When a free-standing 2D crystal of CdGeI4 (Pm) (1-layer slab) is calculated with MACE-MPA-0+D3(BJ) (machine-learned potential), the cleavage energy is 0.20 J/m².